First-principles data

compound, system, theory, remark, initial-state O 1s binding-energy shift (relative to its element's mean in the defect-free film) [eV], initial-state O 1s binding-energy shift (relative to the same atom without the defect) [eV]
amorphous InGaZnO₄, "O atom (neighbours In at 2.10 Å (which has 5 O), In at 2.13 Å (5 O), In at 2.18 Å (6 O); 2.51 Å from the defect) at interstitial H (charge -1; as H on metal; nearest metals Zn at 1.7 Å, Zn at 1.7 Å, Ga at 2.2 Å, In at 2.8 Å and In at 3.0 Å)", r2SCAN meta-GGA, "not checked against measurements; a learned potential made the glass; usually not the lowest form at this charge; without the cell's charged background, about 0.2 eV higher per unit of positive charge; with the core hole its sign may differ", -0.90, -0.73